DFT results

Calculations on the S$_{O}$-Zr$_{Hf}$ complex in monoclinic hafnium dioxide [P2$_1$/c, No. 14] (charge -1, spin 1/2, on the O site with 3 Hf at a mean 2.08 Å, about C1 symmetry, nucleus: Hf with 6 O at 2.04 to 2.34 Å and 1 S at 2.37 Å, 4.47 Å from the atom with the most spin) with hybrid DFT (HSE06) (remark: hardly checked against measurements for such a metal; the isotropic part lacks core polarization) yield an A$_{iso}$(¹⁷⁷Hf) of 8.11 MHz and a ¹⁷⁷Hf anisotropic hyperfine parameter b (A∥ = a + 2b) of 0.44 MHz.